{"formula": "NiZnAs", "sg": "P4/nmm", "case": "(001) surface, 5.5 Å film", "xc": "HSE", "remark": "doubtful: it includes the strain energy of another functional's geometry", "surface energy [J/m²]": 0.97}
{"formula": "Sc₄TiIr₅", "sg": "P4/mmm", "case": "(110) surface, film 4.4 angstroms in thickness", "xc": "PET-OMAD-S (machine-learned potential)", "surface energy [J/m²]": 1.87}
{"formula": "LiSrZnF₆", "sg": "P312", "case": "(11-20) surface, film 5.1 angstroms in thickness", "xc": "r²SCAN", "surface energy [J/m²]": 0.43}
{"formula": "Y₅Ir₂", "sg": "C2/c", "case": "(001) surface, film 10.6 angstroms in thickness", "xc": "CHGNet 0.3.0 (machine-learned potential)", "surface energy [J/m²]": 0.84}
{"formula": "Ba₂SnTe₃", "sg": "P-3m1", "case": "(11-20) surface, film 11.9 angstroms in thickness", "xc": "LDA", "remark": "doubtful: it includes the strain energy of another functional's geometry", "surface energy [J/m²]": 0.54}
{"formula": "Zr₃Fe₂Cu", "sg": "P4/mmm", "case": "(110) surface, film 4.4 angstroms in thickness", "xc": "EAM (force field)", "surface energy [J/m²]": 2.28}
{"formula": "Ca₃Mg₄", "sg": "P6₃/m", "case": "(0001) surface, film 8.2 angstroms in thickness", "xc": "LDA", "remark": "doubtful: it includes the strain energy of another functional's geometry", "surface energy [J/m²]": 0.74}
{"formula": "Hf₃RhAu₂Al₃", "sg": "P-62m", "case": "(10-10) surface, film 17.3 angstroms in thickness", "xc": "PET-MAD-S 1.6 (machine-learned potential)", "surface energy [J/m²]": 2.09}
{"formula": "Co₃Pt₅", "sg": "P4/mmm", "case": "(110) surface, film 7.6 angstroms in thickness", "xc": "HSE", "remark": "doubtful: it includes the strain energy of another functional's geometry", "surface energy [J/m²]": 1.99}
{"formula": "TiCo₃Al₂", "sg": "P4/mmm", "case": "(110) surface, film 4.1 angstroms in thickness", "xc": "GGA-PBEsol", "surface energy [J/m²]": 2.23}
{"formula": "Hg₂Zn₃SeTe₄", "sg": "R3m", "case": "(11-20) surface, film 8.7 angstroms in thickness", "xc": "GGA-PBEsol", "surface energy [J/m²]": 0.24}
{"formula": "RbBrF₆", "sg": "R-3m", "case": "(11-20) surface, film 7.8 angstroms in thickness", "xc": "SevenNet-l3i5 (machine-learned potential)", "surface energy [J/m²]": 0.04}
{"formula": "BaCuCrTe₃", "sg": "P2₁/m", "case": "(010) surface, film 10.5 angstroms in thickness", "xc": "MS1", "remark": "doubtful: it includes the strain energy of another functional's geometry", "surface energy [J/m²]": 0.51}
{"formula": "Ag2Te2Se", "sg": "C2/m", "case": "(100) surface, 6.9 Å film", "xc": "r²SCAN", "surface energy [J/m²]": 0.46}
{"formula": "Cu₄Si", "sg": "I4/m", "case": "(110) surface, film 11.9 angstroms in thickness", "xc": "rev-vdW-DF2", "remark": "doubtful: it includes the strain energy of another functional's geometry", "surface energy [J/m²]": 1.79}
{"formula": "MgLaSn", "sg": "I4/mmm", "case": "(100) surface, 6.8 Å film", "xc": "GGA-PBEsol", "surface energy [J/m²]": 1.11}
{"formula": "BaTiBi3", "sg": "P63/mmc", "case": "(10-10) surface, 19.5 Å film", "xc": "r2SCAN+rVV10", "surface energy [J/m²]": 0.42}
{"formula": "Na₂ThF₆", "sg": "P321", "case": "(10-10) surface, film 20.7 angstroms in thickness", "xc": "GGA-PBEsol", "surface energy [J/m²]": 0.26}
{"formula": "SrZn₃", "sg": "C2/m", "case": "(100) surface, film 15.2 angstroms in thickness", "xc": "HSE", "remark": "doubtful: it includes the strain energy of another functional's geometry", "surface energy [J/m²]": 0.72}
{"formula": "ZrBi", "sg": "P4/nmm", "case": "(001) surface, 18.8 Å film", "xc": "HSE", "remark": "doubtful: it includes the strain energy of another functional's geometry", "surface energy [J/m²]": 0.19}
{"formula": "Ni₅Cu₄", "sg": "I4/mmm", "case": "(001) surface, film 7.0 angstroms in thickness", "xc": "HSE", "remark": "doubtful: it includes the strain energy of another functional's geometry", "surface energy [J/m²]": 0.99}
{"formula": "B20 PdGa", "case": "(001) surface, film 7.3 angstroms in thickness", "xc": "r²SCAN", "surface energy [J/m²]": 1.17}
{"formula": "InGa3N3As", "sg": "Cm", "case": "(010) surface, 5.2 Å film", "xc": "MACE-MPA-0 (machine-learned potential)", "surface energy [J/m²]": 0.56}
{"formula": "AgCu₂", "sg": "I4/mmm", "case": "(110) surface, film 9.6 angstroms in thickness", "xc": "mBEEF", "remark": "doubtful: it includes the strain energy of another functional's geometry", "surface energy [J/m²]": 1.05}